Q: What does r2SCAN give for Tl$_2$Cu$_2$NpS$_4$ [C2/m, no. 12]?
A: The electron mass (along b) is 2.4 m_e, the electron mass (at 28° from [101]) is 3.1 m_e and the electron mass (at 7° from [10−1]) is 8.1 m_e.

Q: What does r2SCAN+U give for NiCr3O6 [R3]?
A: The electron mass (in the ab plane) is 3.9 m_e.

Q: What does r2SCAN+rVV10 give for PrTbH$_2$I$_4$ [P$\bar{6}$m2, no. 187]?
A: The electron mass (in the ab plane) is 1.4 m_e and the electron mass (along c) is 0.74 m_e.

Q: What does r2SCAN+U give for NaBaMoF$_6$ [P312, no. 149]?
A: The electron mass (in the ab plane) is 0.57 m_e and the electron mass (along c) is 0.58 m_e.

Q: What does r2SCAN+rVV10 give for RbCaVS4 [P21/m]?
A: The electron mass (along b) is 0.93 m_e, the electron mass (at 10° from a) is 2.5 m_e and the electron mass (at 10° from the normal to the ab plane) is 5.7 m_e.

Task: estimate the r2SCAN+rVV10 result for Rb$_2$AsI$_5$ [I4mm, no. 107].
Answer: electron mass (in the ab plane) 0.43 m_e and electron mass (along c) 1.1 m_e

Task: estimate the r2SCAN+rVV10 result for AgAs$_{15}$ [P$\bar{1}$, no. 2].
Answer: electron mass (at 21° from [1−10]) 0.22 m_e, electron mass (at 12° from the normal to the ab plane) 0.78 m_e and electron mass (at 6° from [110]) 2.2 m_e

Task: estimate the r2SCAN result for AgMg$_5$O$_6$ [C2/m, no. 12].
Answer: electron mass (along b) 2.5 m_e and electron mass (at 3° from [101]) 5.0 m_e